Computed values

| Crystal | Symmetry | Case | Theory | Remark | ΔE_f [eV] |
|---|---|---|---|---|---|
| YGa2N3 | P3m1 | neutral N interstitial, 24-atom cell, from the pure elements | DFT (PBE) | - | 2.19 |
| TiCoNiSi6 | P3m1, no. 156 | neutral vacancy on the Ti sublattice, 36-atom supercell, referenced to the pure elements | AM05 | doubtful: it includes the strain energy of another functional's geometry | 3.16 |
| LaYO3 | P3m1, no. 156 | neutral vacancy on the O sublattice (site 8 of 9), 45-atom supercell, referenced to the pure elements | DFT (PBEsol) | - | 6.42 |
| Li16Nb2N8O | R-3 | neutral O interstitial, 27-atom cell, from the pure elements | DFT-LDA | doubtful: it includes the strain energy of another functional's geometry | -1.15 |
| La2AgCuSb4 | P-4m2, no. 115 | neutral Ag-on-Sb antisite defect (site 2 of 3), 32-atom supercell, referenced to the pure elements | SevenNet-0 (machine-learned potential) | - | 0.48 |
| Al2PAs | R3m, no. 160 | neutral vacancy on the As sublattice, 28-atom supercell, referenced to the pure elements | DFT (PBEsol) | - | 3.82 |
| Y4InAlN6 | P3m1, no. 156 | neutral In-on-Y antisite defect (site 4 of 4), 36-atom supercell, referenced to the pure elements | DFT-LDA | doubtful: it includes the strain energy of another functional's geometry | 4.18 |
| anatase-type SnO2 | I4_1/amd, no. 141 | neutral vacancy on the Sn sublattice, supercell of 30 atoms, under oxygen-rich conditions | DFT (PBEsol) | doubtful: it includes the strain energy of another functional's geometry | 7.01 |
| In5AlSb6 | Pmm2, no. 25 | neutral vacancy on the Sb sublattice (site 2 of 4), 24-atom supercell, referenced to the pure elements | MACE-MPA-0 (machine-learned potential) | - | 2.41 |
| Al2AsSb | P-4m2 | neutral As vacancy, 32-atom cell, from the pure elements | DFT (PBE) | doubtful: it includes the strain energy of another functional's geometry | 3.47 |
| V2SeTe3 | P3m1, no. 156 | neutral vacancy on the Te sublattice (site 3 of 3), 24-atom supercell, referenced to the pure elements | DFT-LDA | doubtful: it includes the strain energy of another functional's geometry | 1.31 |
| Ga2TeSe | P-6m2 | neutral Ga-on-Se antisite, 32-atom cell, from the pure elements | PBE+D3(BJ) | doubtful | 2.38 |
| InAlP2 | P-4m2 | neutral In-on-Al antisite, 32-atom cell, from the pure elements | r2SCAN meta-GGA | - | 0.74 |
| Nb3MoCN2 | I4mm, no. 107 | neutral vacancy on the Nb sublattice (5-fold site), 35-atom supercell, referenced to the pure elements | DFT-LDA | doubtful: it includes the strain energy of another functional's geometry | 3.32 |
| TiVO4 | Cmmm, no. 65 | neutral vacancy on the O sublattice (next to 1 Ti and 2 V), 24-atom supercell, referenced to the pure elements | DFT (PBE) | - | 3.24 |
| K2TaNbO6 | P4/mmm, no. 123 | neutral H interstitial defect, 30-atom supercell, referenced to the pure elements | MACE-MPA-0 (machine-learned potential) | - | 2.60 |
| Li2LaAl | Fm-3m, no. 225 | neutral vacancy on the La sublattice, 32-atom supercell, referenced to the pure elements | optB88-vdW | doubtful: it includes the strain energy of another functional's geometry | 0.96 |
| GeSiO4 | Cmmm | neutral O vacancy (next to 2 Ge and 1 Si), under -1.5% of biaxial strain in the (001) plane ({001} on the underlying tetragonal axes), 24-atom cell, from the pure elements | MACE-MPA-0 (machine-learned potential) | - | 5.47 |
| α-SnO | P4/nmm | neutral O vacancy, under -0.75% of biaxial strain in the (001) plane, 32-atom cell, O-rich | vdW-DF | doubtful: it includes the strain energy of another functional's geometry | 3.67 |
| Na2Cu2TeO6 | C2/m | neutral H interstitial, 33-atom cell, from the pure elements | r2SCAN meta-GGA | doubtful: it includes the strain energy of another functional's geometry | 0.07 |
| InGaAl2N4 | Pm, no. 6 | neutral Al-on-Ga antisite defect, 32-atom supercell, referenced to the pure elements | DFT (PBE) | - | -1.85 |
| TiTaCN | R3m, no. 160 | neutral interstitial C, 28-atom supercell, referenced to the pure elements | r2SCAN meta-GGA | - | 5.23 |
| In4PAsSb2 | R3m | neutral P vacancy, 32-atom cell, from the pure elements | DFT (PBEsol) | - | 1.56 |
| InAs | P3m1, no. 156 | neutral interstitial In, supercell of 36 atoms, under arsenic-rich conditions | DFT-LDA | doubtful: it includes the strain energy of another functional's geometry | 1.79 |